aqueous oxidation of the Si-P bond of SiH2(OH)-PH2 (a cluster model of phosphorus-doped silicon) by H2O2 with HCl, 3 further explicit waters, etchant at 1 mol/L, its parts already together, a second alternative to the lowest path found, multistep oxidation
functional: DLPNO-CCSD(T)/CBS//B3LYP-D4 plus ωB97M-V/SMD solvation
remark: this method missed its lab check
effective activation Gibbs energy at 25 °C (maximum rise above the lowest preceding minimum, reactants included): 88.0 kJ mol⁻¹

aqueous cleavage of the Si-Si bond of SiH-Si at a corner of a ten-atom cage cut from silicon and capped with H, as on a (111) face (a cluster model of silicon) by acid hydrolysis with H3O⁺, adduct-free direct pathway, 1 M etchant, 3 added explicit waters
functional: PBE0-D3(BJ)/SMD//B3LYP-D4
remark: this method missed its lab check; probably too high, as the hydronium must stay beside the bond
effective activation Gibbs energy at 25 °C (maximum rise above the lowest preceding minimum, reactants included): 195.3 kJ mol⁻¹
log10 k (Eyring, per bond, k in s⁻¹, 25 °C, 1 M etchant): -21.4

Si-Cl bond scission by HF in the halogen-etched Si model cluster Si(SiH₃)₃-Cl in water, 3 added explicit waters, c(etchant) = 1 mol/L, along the associative path
functional: ωB97M-V/SMD//B3LYP-D4
remark: this method missed its lab check; a lower path may exist
effective activation Gibbs energy at 25 °C (maximum rise above the lowest preceding minimum, reactants included): 26.6 kJ mol⁻¹
log10 k (Eyring, per bond, k in s⁻¹, 25 °C, 1 M etchant): 8.1
dilute-limit log k at 25 °C (k = second-order Eyring rate constant per bond in M⁻¹ s⁻¹): 8.1

Sc–O scission reaction between H₃PO₄ and a water-solvated scandium silicate cluster (Sc(OH)₂(H₂O)-OSi(OH)₃), 3 added explicit waters, c(etchant) = 1 mol/L, via initial addition of the new group to the metal
functional: PBE0-D3(BJ)/SMD//B3LYP-D4
remark: this method missed its lab check; the metal has fewer neighbors than in many solids, so may react far more easily than its film; the metal may hold too few waters; ωB97M-V's barriers on metals are below measured ones; forms with a further bridge, which can be much lower, were left out
effective activation Gibbs energy at 25 °C (maximum rise above the lowest preceding minimum, reactants included): 47.3 kJ mol⁻¹
log10 k (Eyring, per bond, k in s⁻¹, 25 °C, 1 M etchant): 4.5

OH⁻-induced splitting of Ge(OH)₃-OGe(OH)₃ (GeO₂ model cluster) at its Ge–O bond under aqueous conditions, 2 added explicit waters, c(etchant) = 1 mol/L, along the associative path
functional: LC-ωPBE-D3(BJ)/SMD//B3LYP-D4
remark: this method missed its lab check
effective activation Gibbs energy at 25 °C (maximum rise above the lowest preceding minimum, reactants included): 31.9 kJ mol⁻¹
log10 k (Eyring, per bond, k in s⁻¹, 25 °C, 1 M etchant): 7.2

aqueous reaction of HF with B(OH)₂-OSi(OH)₃ (a model cluster for borosilicate glass) that breaks the B–O bond, microsolvated by 2 extra waters, 1 mol/L etchant, associative route, not the most favorable path found
functional: LC-ωPBE-D3(BJ)/SMD//B3LYP-D4
remark: this method missed its lab check
effective activation Gibbs energy at 25 °C (maximum rise above the lowest preceding minimum, reactants included): 61.6 kJ mol⁻¹

F⁻ attack, with NH₄⁺, on the Si-Si bond of SiHF-Si in water, at an edge site of a ten-atom Si cluster capped with H that models a Si(100) surface, 1 M pre-complexed etchant, +3 explicit H2O, associative route
functional: r2SCAN-D4/SMD//B3LYP-D4
remark: this method missed its lab check; B3LYP-D4 and ωB97M-V disagree, so the saddle may be misplaced
effective activation Gibbs energy at 25 °C (maximum rise above the lowest preceding minimum, reactants included): 59.6 kJ mol⁻¹
per-bond log10 TST rate (rate in s⁻¹) for 1 M preassociated etchant at T = 25 °C: 2.4

aqueous-phase H₂O₂ oxidation of the SiH(SiH₃)₂-SiH₃ cluster model of Si at its Si-Si bond, microsolvated by 2 additional H2O, c(etchant) = 1 mol/L, oxidation in multiple steps
functional: r2SCAN-D4/SMD//B3LYP-D4
remark: this method missed its lab check
effective activation Gibbs energy at 25 °C (maximum rise above the lowest preceding minimum, reactants included): 120.5 kJ mol⁻¹
log10 k (Eyring, per bond, k in s⁻¹, 25 °C, 1 M etchant): -8.3

aqueous SiF₃-H + NH₂O⁻ reaction (Si-H bond broken), 3 added explicit waters, c(etchant) = 1 mol/L, along the associative path
functional: r2SCAN-D4/SMD//B3LYP-D4
remark: this method missed its lab check
Gibbs free energy barrier at 25 °C (largest rise from the reactants or any preceding minimum, including off-path minima): 37.7 kJ mol⁻¹
log10 k (Eyring, per bond, k in s⁻¹, 25 °C, 1 M etchant): 6.2

Si–O bond cleavage in Si(OH)₃-OH by H2O in the aqueous phase, in neat water with 2 additional explicit waters, associative route
functional: ωB97M-V/C-PCM//B3LYP-D4
remark: this method missed its lab check
effective activation Gibbs energy at 25 °C (maximum rise above the lowest preceding minimum, reactants included): 105.4 kJ mol⁻¹
log10 of the per-bond transition state theory rate in s⁻¹ at 25 °C in pure H2O: -5.7

oxidation of the Si–Ge bond in the SiGe cluster model Si(OH)₃-Ge(SiH₃)₃ by HO₂⁻ in water, pathway other than the lowest located, oxidation via two or more elementary steps, 3 additional waters treated explicitly, 1 molar etchant
functional: r2SCAN-D4/SMD//B3LYP-D4
remark: this method missed its lab check; ωB97M-V's barriers for Ge and SiGe are far above those from measured etch rates
effective activation Gibbs energy at 25 °C (maximum rise above the lowest preceding minimum, reactants included): 36.1 kJ mol⁻¹

aqueous cleavage of the Si-O bond of Si(OH)3-OAl(OH)3⁻ (a cluster model of a silicate of Al) by HF with H3O⁺, associative mechanism, not the lowest pathway located, 3 additional explicit waters, preformed etchant complex at 1 mol/L
functional: ωB97M-V/C-PCM//B3LYP-D4
remark: this method missed its lab check; the metal has fewer neighbors than in many solids, so may react far more easily than its film; the metal may hold too few waters; forms with a further bridge, which can be much lower, were left out
effective activation Gibbs energy at 25 °C (maximum rise above the lowest preceding minimum, reactants included): 59.1 kJ mol⁻¹

reaction [Ga(OH)₃–OSi(OH)₃]⁻(aq) + H₃PO₄(aq) (Ga–O cleavage, Ga silicate cluster model), 3 added explicit waters, c(etchant) = 1 mol/L, via initial addition of the new group to the metal
functional: LC-ωPBE-D3(BJ)/SMD//B3LYP-D4
remark: this method missed its lab check; the metal has fewer neighbors than in many solids, so may react far more easily than its film; the metal may hold too few waters; ωB97M-V's barriers on metals are below measured ones; forms with a further bridge, which can be much lower, were left out
effective activation Gibbs energy at 25 °C (maximum rise above the lowest preceding minimum, reactants included): 38.5 kJ mol⁻¹
log10 k (Eyring, per bond, k in s⁻¹, 25 °C, 1 M etchant): 6.1

the aqueous oxidation of the Si-Sb bond of Si(OH)3-SbH2 (a cluster model of antimony-doped silicon) by H2O2, 3 further explicit waters, etchant at 1 mol/L, an alternative to the lowest path found, multistep oxidation
functional: LC-ωPBE-D3(BJ)/SMD//B3LYP-D4
remark: this method missed its lab check; rough, as a constrained structure stands in for a saddle
effective activation Gibbs energy at 25 °C (maximum rise above the lowest preceding minimum, reactants included): 140.0 kJ mol⁻¹

wet-etch step in which HBr in water breaks the Al-O bond of the Al₂O₃ cluster model Al(OH)₂(H₂O)-OAl(OH)₂(H₂O), direct mechanism with no adduct intermediate, 3 additional explicit waters, preformed etchant complex at 1 mol/L
functional: r2SCAN-D4/SMD//B3LYP-D4
remark: this method missed its lab check; the metal has fewer neighbors than in many solids, so may react far more easily than its film; the metal may hold too few waters; ωB97M-V's barriers on metals are below measured ones; forms with a further bridge, which can be much lower, were left out
effective activation Gibbs energy at 25 °C (maximum rise above the lowest preceding minimum, reactants included): 62.5 kJ mol⁻¹
per-bond log10 TST rate (rate in s⁻¹) for 1 M preassociated etchant at T = 25 °C: 1.8

breaking of the Zr-O bond of Zr(OSiH₃)₂(OH)-OSiH₃ by water in aqueous solution (a model cluster for zirconium silicate), hydrolytic cleavage in neat water with 3 additional explicit waters
functional: PBE0-D3(BJ)/SMD//B3LYP-D4
remark: this method missed its lab check; the metal has fewer neighbors than in many solids, so may react far more easily than its film; the metal may hold too few waters; ωB97M-V's barriers on metals are below measured ones; forms with a further bridge, which can be much lower, were left out
effective activation Gibbs energy at 25 °C (maximum rise above the lowest preceding minimum, reactants included): 42.2 kJ mol⁻¹
log10 of the per-bond transition state theory rate in s⁻¹ at 25 °C in pure H2O: 5.4

HF₂⁻/NH₄⁺ etching of the Si-H bond of the Si(GeH₃)₃-H cluster (model for SiGe) in water, 1 M pre-complexed etchant, +3 explicit H2O, associative route
functional: ωB97M-V/C-PCM//B3LYP-D4
remark: this method missed its lab check
effective activation Gibbs energy at 25 °C (maximum rise above the lowest preceding minimum, reactants included): 95.0 kJ mol⁻¹
per-bond log10 TST rate (rate in s⁻¹) for 1 M preassociated etchant at T = 25 °C: -3.9

the aqueous cleavage of the Si-C bond of SiF3-CH2Si(OH)3 (a cluster model of SiC or SiCO) by F⁻, 3 further explicit waters, etchant at 1 mol/L, associative path
functional: ωB97M-V/C-PCM//B3LYP-D4
remark: this method missed its lab check
Gibbs free energy barrier at 25 °C (largest rise from the reactants or any preceding minimum, including off-path minima): 125.0 kJ mol⁻¹
log10 k (Eyring, per bond, k in s⁻¹, 25 °C, 1 M etchant): -9.1

SiH₃-SiH₃ + HF reaction in water (Si–Si cleavage, cluster model of Si), 4 added explicit waters, c(etchant) = 1 mol/L, along the associative path
functional: PBE0-D3(BJ)/SMD//B3LYP-D4
remark: this method missed its lab check; a structure keeps a stray imaginary mode
effective activation Gibbs energy at 25 °C (maximum rise above the lowest preceding minimum, reactants included): 104.4 kJ mol⁻¹
log10 k (Eyring, per bond, k in s⁻¹, 25 °C, 1 M etchant): -5.5

reaction in which H₂SO₅ in water oxidizes the germanium–silicon bond of the SiGe model cluster GeH(OH)₂-SiH₃, 3 additional explicit waters, 1 M preassociated etchant, alternative (not the lowest) path, multistep oxidation
functional: ωB97M-V/SMD//B3LYP-D4
remark: this method missed its lab check; ωB97M-V's barriers for Ge and SiGe are far above those from measured etch rates
effective activation Gibbs energy at 25 °C (maximum rise above the lowest preceding minimum, reactants included): 80.7 kJ mol⁻¹

Si-O scission by HF₂⁻(aq) in SiF₃-OZr(OH)₃ (Zr silicate cluster), microsolvated by 3 extra waters, 1 mol/L etchant, associative route, not the most favorable path found
functional: ωB97M-V/C-PCM//B3LYP-D4
remark: this method missed its lab check; the metal has fewer neighbors than in many solids, so may react far more easily than its film; the metal may hold too few waters; forms with a further bridge, which can be much lower, were left out
effective activation Gibbs energy at 25 °C (maximum rise above the lowest preceding minimum, reactants included): 58.5 kJ mol⁻¹

the aqueous cleavage of the Al-P bond of AlCl2(H2O)-PH2 (a cluster model of AlP) by HBr, 3 further explicit waters, etchant at 1 mol/L, its parts already together, a path on which the metal first binds the new group
functional: ωB97M-V/SMD//B3LYP-D4
remark: this method missed its lab check; the metal has fewer neighbors than in many solids, so may react far more easily than its film; the metal may hold too few waters; ωB97M-V's barriers on metals are below measured ones
effective activation Gibbs energy at 25 °C (maximum rise above the lowest preceding minimum, reactants included): 45.1 kJ mol⁻¹
per-bond log10 TST rate (rate in s⁻¹) for 1 M preassociated etchant at T = 25 °C: 4.9

the aqueous cleavage of the Si-Si bond of SiH2F-SiH3 (a cluster model of silicon) by HF with H3O⁺, 3 further explicit waters, etchant at 1 mol/L, its parts already together, an alternative to the lowest path found, direct path with no adduct
functional: r2SCAN-D4/SMD//B3LYP-D4
remark: this method missed its lab check
effective activation Gibbs energy at 25 °C (maximum rise above the lowest preceding minimum, reactants included): 115.1 kJ mol⁻¹

the aqueous cleavage of the Si-Si bond of SiF3-SiF3 (a cluster model of silicon) by HF, 3 further explicit waters, etchant at 1 mol/L, associative path
functional: LC-ωPBE-D3(BJ)/SMD//B3LYP-D4
remark: this method missed its lab check; rough, as its top isn't a saddle
effective activation Gibbs energy at 25 °C (maximum rise above the lowest preceding minimum, reactants included): 87.7 kJ mol⁻¹
log10 k (Eyring, per bond, k in s⁻¹, 25 °C, 1 M etchant): -2.6